Calculated properties

Al3C4Ti2 [P63/mmc, No. 194], at the lattice parameters of Hf2Al3C4 by r2SCAN+SOC => near-Fermi-level density of states (DOS, window half-width ≈ 0.4 eV) 0.173 states/eV per atom
TaSiC2 [P3m1], +1% biaxial strain in the (0001) plane by r2SCAN+SOC (remark: doubtful) => near-Fermi-level density of states (DOS, window half-width ≈ 0.4 eV) 0.172 states/eV per atom
C2NbTa [P-6, No. 174] by DFT-PBEsol => near-Fermi-level density of states (DOS, window half-width ≈ 0.4 eV) 0.521 states/eV per atom
Nb2WMoS8 [Cm], -4.5% uniaxial strain along [001], other dimensions held by DFT (LDA) (remark: doubtful) => near-Fermi-level density of states (DOS, window half-width ≈ 0.4 eV) 0.453 states/eV per atom
LiNbOS [Pmm2, No. 25] by r2SCAN+rVV10 => near-Fermi-level density of states (DOS, window half-width ≈ 0.4 eV) 0.316 states/eV per atom
O2W [P21/c, No. 14] by DFT-r2SCAN => near-Fermi-level density of states (DOS, window half-width ≈ 0.4 eV) 0.143 states/eV per atom
CdMnSe2 [R-3m, No. 166], -2.4% (0001) biaxial strain by DFT-PBEsol => near-Fermi-level density of states (DOS, window half-width ≈ 0.4 eV) 0.280 states/eV per atom, maximum spin magnetic moment on a single atom 4.109 μB, strain energy per atom 7.173 meV/atom, average in-plane stress (tensile positive) -2.284 GPa
HfSi4Ti3 [P21/m, No. 11], P21/m ordering, 40% unlike pairs by DFT (LDA) => near-Fermi-level density of states (DOS, window half-width ≈ 0.4 eV) 0.369 states/eV per atom, total-energy difference E − E(ordered Pm) 4.384 meV/atom
TaNbSb2O10 [Pm] by DFT-PBE (remark: doubtful) => near-Fermi-level density of states (DOS, window half-width ≈ 0.4 eV) 0.051 states/eV per atom
C3Ge3Si4Sn2 [P3m1, No. 156] by DFT-PBE => near-Fermi-level density of states (DOS, window half-width ≈ 0.4 eV) 0.172 states/eV per atom
FeH2MnO4 [Pmc21, No. 26] by DFT-PBEsol => near-Fermi-level density of states (DOS, window half-width ≈ 0.4 eV) 0.401 states/eV per atom, DOS spin polarization near E_F -51.08 %, maximum spin magnetic moment on a single atom 3.479 μB
PdSe2 [Pa-3, No. 205], -1.5% (111) biaxial strain by DFT-PBE => near-Fermi-level density of states (DOS, window half-width ≈ 0.4 eV) 0.559 states/eV per atom, strain energy per atom 3.088 meV/atom, average in-plane stress (tensile positive) -1.626 GPa
HfMo2NbS8 [P-6m2, No. 187] by vdW-DF-cx => near-Fermi-level density of states (DOS, window half-width ≈ 0.4 eV) 0.288 states/eV per atom
HfNb2O8W [Cmm2, No. 35], at the lattice parameters of HfWTi2O8 by DFT-PBEsol => near-Fermi-level density of states (DOS, window half-width ≈ 0.4 eV) 0.400 states/eV per atom
C6MoNbRu4 [P-6m2, No. 187] by DFT-r2SCAN => near-Fermi-level density of states (DOS, window half-width ≈ 0.4 eV) 0.493 states/eV per atom
C3Cr2SiZr2 [P3m1, No. 156] by DFT (LDA) => near-Fermi-level density of states (DOS, window half-width ≈ 0.4 eV) 0.625 states/eV per atom, DOS spin polarization near E_F 21.45 %, maximum spin magnetic moment on a single atom 0.989 μB